Computed values

Calculations on the (11-20) rhombohedral Si2CGe surface (R3m, rhombohedral) (8.3 Å slab) with LDA yield a density of states within about 0.2 eV of the Fermi energy of 0.295 states/eV per atom.
Calculations on the (110) orthorhombic ordered Ge0.5Si0.5O2 surface (C2221, orthorhombic) (5.0 Å slab) with WC yield an electron affinity (EA) of 4.31 eV.
Calculations on a sheet of Zr2N2ClBr (R3m) (1 layer) with LDA (remark: doubtful: it includes the strain energy of another functional's geometry) yield a formation energy per atom of -2.09 eV/atom.
With MACE-MPA-0 (machine-learned potential), we obtain for the neutral point defect In_As in cubic ordered In0.75Ga0.25As (P-43m, cubic) (32-site supercell, all Δμ = 0 relative to the elemental phases) a formation energy of 1.47 eV.
Calculations on the (110) orthorhombic Fe2PtPd surface (Pmmm, orthorhombic) (8.7 Å slab) with PBE (remark: doubtful: it includes the strain energy of another functional's geometry) yield a surface formation energy of 1.85 J m-2.
With r2SCAN, we obtain for triclinic SnGe3Si8 (P1, triclinic) a unit-cell parameter a of 3.929 Å, a lattice parameter b of 6.502 Å and a length of lattice vector c of 10.42 Å.
Calculations on the (110) B2 TiRu surface (Pm-3m, cubic) (8.7 Å slab) with PBE yield a density of states within about 0.2 eV of the Fermi energy of 0.737 states/eV per atom.
Calculations on the point defect Pb_Ti in trigonal TiSi2TaC4 (P3m1, trigonal) (1 out of 4) with MACE-MPA-0 (machine-learned potential) yield a ΔE_sub of 4.28 eV.
With PBEsol, we obtain for Nb substituting for Ti (site 2 of 6) in Zr2Ti3 (Cm) (1 in 18) (remark: doubtful: the average over energy may be far from the value at the Fermi level itself, and can even change the other way) a density of states within about 0.4 eV of the Fermi energy of 1.314 states/eV per atom.
With mBJ, we obtain for cubic KVH3 (Pm-3m, cubic) a computed largest energy gap near the Fermi level of 2.980 eV and a computed HOMO-LUMO gap of 2.980 eV.
Calculations on the point defect C_N (next to 1 In and 5 Sc) in tetragonal ordered Sc0.75In0.25N (P4/mmm, tetragonal) (1 out of 16) with PBEsol yield a ΔE_sub of 3.87 eV.
Calculations on the (11-20) rhombohedral CdSiAs2 surface (R3m, rhombohedral) (8.3 Å slab) with PET-OMat-S (machine-learned potential) yield a surface formation energy of 0.21 J m-2.
With r2SCAN+D3(BJ), we obtain for the (0001) hcp Cs surface (13.2 Å slab) a work function φ of 2.08 eV. When Cs (bcc, Im-3m) is measured, the work function is 2.14 eV (polycrystal, photoelectric).
Calculations on the point defect Bi_Se (next to 3 Mg and 1 Zn) in rhombohedral ordered Mg0.5Zn0.5Se (R3m, rhombohedral) (1 out of 14) with LDA yield a cell spin magnetic moment of 0.999 μB and a largest single-site spin moment (m_max) of 0.299 μB.
Calculations on orthorhombic Y3TaO7 (Cmcm, orthorhombic) with PBE yield a formation energy per atom of -3.45 eV/atom.
Calculations on the point defect I_Se in trigonal NbSn3S6Se2 (P-3m1, trigonal) (1 out of 6) with PET-MAD-S 1.6 (machine-learned potential) (remark: doubtful: it includes the strain energy of another functional's geometry) yield a ΔE_sub of 0.11 eV.
With PBE, we obtain for monoclinic ScInSi2O7 (C2, monoclinic) a mean separation ⟨d⟩ between silicon and its 4 closest neighbors of 1.643 Å.
Calculations on the neutral point defect V_In (site 2 of 2) in trigonal In2GaSb3 (P3m1, trigonal) (calculated in a cell of 24 atoms) with PBE yield a density of states within about 0.4 eV of the Fermi energy of 0.345 states/eV per atom.
With MS2, we obtain for a neutral S vacancy (next to 1 Sn and 2 Zr) in ZrSnS4 (Imma) (24-atom cell) a cell spin magnetic moment of 0.000 μB and a largest single-site spin moment (m_max) of 0.000 μB.
Calculations on the point defect In_Mg in orthorhombic MgScB4 (Pmmm, orthorhombic) (1 out of 4) with PBE yield a density of states within about 0.4 eV of the Fermi energy of 0.208 states/eV per atom.
Calculations on the (001) surface of CsI (Fm-3m) (3.8 Å film) with PBE yield a computed energy band gap of 3.85 eV. Experimentally, bulk CsI (Pm-3m) has a band gap of 6.4 eV.
Calculations on the (010) monoclinic In2GaAl2P5 surface (Cm, monoclinic) (6.0 Å slab) with WC (remark: doubtful: it includes the strain energy of another functional's geometry) yield a surface formation energy of 0.91 J m-2.
With PW91, we obtain for O substituting for P (next to 1 Al and 3 In) in InAl2P2As (P3m1) (1 in 8) (remark: doubtful: it includes the strain energy of another functional's geometry) a ΔE_sub of -1.75 eV.
With PBEsol, we obtain for the point defect Cl_O in layered LiNbO2 (1 out of 16) (remark: doubtful: the moment doesn't fit the electron count, so bands are partly filled on this k-mesh) a cell spin magnetic moment of 0.747 μB and a largest single-site spin moment (m_max) of 0.091 μB.